Calculations on a (1 0 0)-oriented orthorhombic MoGe$_2$ surface (6.3-Å-thick slab) with GGA-PBEsol yield a mean distance to the closest neighbouring atom of 2.566 Å, a vertical distance between the film's topmost and bottommost nuclei of 5.343 Å and a shortest interatomic distance d$_{min}$ of 2.549 Å.
Calculations on a sheet of NbW2S3Se3 (Cm) (2 layers) with PBE+D3(BJ) yield a mean distance to the closest neighbouring atom of 2.454 Å, a thickness d from the bottommost to the topmost atom of 9.608 Å and an average interlayer spacing of 6.120 Å.
With GGA-PBE, we obtain for a (1 0 0)-oriented AuInAsCl surface (Pmn2$_1$, no. 31) (6.1-Å-thick slab) a mean distance to the closest neighbouring atom of 2.464 Å, a vertical distance between the film's topmost and bottommost nuclei of 7.167 Å and a shortest interatomic distance d$_{min}$ of 2.360 Å.
Calculations on a (0 1 0)-oriented Ga$_4$AlAs$_4$Sb surface (Cm, no. 8) (6.1-Å-thick slab) with GGA-PBEsol yield a mean distance to the closest neighbouring atom of 2.465 Å, a vertical distance between the film's topmost and bottommost nuclei of 4.843 Å and a shortest interatomic distance d$_{min}$ of 2.429 Å.